- SnSi3 in P3m1: r²SCAN lattice constant a 4.026 Å, lattice constant c 20.07 Å